Q: What does PBEsol on rescaled r²SCAN geometries give for the B–vacancy complex in platinum [Fm-3m, no. 225] (B next to 5 Pt) (remark: not checked against measurements; run without spin, though r2SCAN would give the crystal moments)?
A: The E<sub>b</sub> of interstitial B to the vacancy (no ZPE, E<sub>b</sub> > 0 for attraction) is 0.25 eV and the vacancy trap binding energy for the boron interstitial (attraction positive, r2SCAN ZPVE included) is 0.25 eV.

Task: estimate the PBEsol on rescaled r²SCAN geometries result for B trapped at a vacancy of Rh in RhSi [Pnma] (B next to 3 Si and 2 Rh) (remark: not checked against measurements).
Answer: E<sub>b</sub> of interstitial B to the vacancy (no ZPE, E<sub>b</sub> > 0 for attraction) 0.53 eV and vacancy trap binding energy for the boron interstitial (attraction positive, r2SCAN ZPVE included) 0.53 eV

Q: What does r²SCAN+rVV10 on rescaled r²SCAN geometries give for boron trapped by the ruthenium vacancy in ruthenium monoaluminide [Pm-3m, no. 221] (B next to 7 Ru and 1 Al, one Al atom moved from its own site to a site of Ru) (remark: not checked against measurements)?
A: The E<sub>b</sub> of interstitial B to the vacancy (no ZPE, E<sub>b</sub> > 0 for attraction) is 0.96 eV and the vacancy trap binding energy for the boron interstitial (attraction positive, r2SCAN ZPVE included) is 1.05 eV.